Simulation summary

## CdBrI, two-dimensional (2D) nanosheet, +1.6% in-plane biaxial strain
GGA-PBEsol results
remark: doubtful
electron affinity: 4.00 eV

## ordered Sn0.5Si0.5SSe, two-dimensional (2D) nanosheet, +6% in-plane biaxial strain
GGA-PBEsol results
remark: doubtful
electron affinity: 6.19 eV

## HfSeTe, two-dimensional (2D) nanosheet
GGA-PBEsol results
remark: doubtful
electron affinity: 5.22 eV

## Bi2S3, two-dimensional (2D) nanosheet, fixed Bi2Se3 cell
GGA-PBE results
electron affinity: 5.71 eV

## Sb2Se3, sheet
MS2 results
electron affinity: 4.44 eV

## MoSSe, two-dimensional (2D) nanosheet, +2% in-plane biaxial strain
GGA-PBEsol results
remark: doubtful
electron affinity: 3.93 eV

## Sb2Te3, two-dimensional (2D) nanosheet
LAK results
electron affinity: 4.29 eV

## SnPtSe4, two-dimensional (2D) nanosheet
revPBE results
electron affinity: 4.46 eV

## MoSe2, two-dimensional (2D) nanosheet, +0.5% in-plane biaxial strain
GGA-PBEsol results
electron affinity: 3.85 eV

## LiBr, two-dimensional (2D) nanosheet
GGA-PBEsol results
electron affinity: 2.00 eV

## SnSb2S2Te2, two-dimensional (2D) nanosheet, -0.5% in-plane biaxial strain
revPBE results
remark: doubtful
electron affinity: 4.14 eV

## In5GaTe4Se2, two-dimensional (2D) nanosheet, +3% in-plane biaxial strain
HSE results
electron affinity: 4.05 eV

## SnO, sheet
r²SCAN results
electron affinity: 2.29 eV

## Bi2Se2Te, two-dimensional (2D) nanosheet, -0.8% in-plane biaxial strain
LDA results
electron affinity: 4.90 eV

## GaTe, two-dimensional (2D) nanosheet
HSEsol results
electron affinity: 3.63 eV

## MoS2, two-dimensional (2D) nanosheet
GGA-PBEsol results
electron affinity: 4.18 eV

## BiSbSe3, two-dimensional (2D) nanosheet
r²SCAN results
electron affinity: 4.87 eV

## InSb3Se6, sheet
r²SCAN results
remark: doubtful
electron affinity: 4.56 eV

## MoTe2, two-dimensional (2D) nanosheet
rSCAN results
electron affinity: 4.00 eV

## Pt4SeS7, sheet, +2% biaxial strain in its plane
GGA-PBEsol results
remark: doubtful
electron affinity: 4.77 eV

## BaSiCS, sheet
r²SCAN results
remark: doubtful
electron affinity: 5.03 eV

## TiSSe, two-dimensional (2D) nanosheet, fixed SnSSe cell
HSE results
remark: doubtful
electron affinity: 5.02 eV

## SnGeRhVSe6, two-dimensional (2D) nanosheet
optB86b-vdW results
remark: doubtful
electron affinity: 4.26 eV

## MgSn3O4, sheet
LAK results
remark: doubtful
electron affinity: 2.85 eV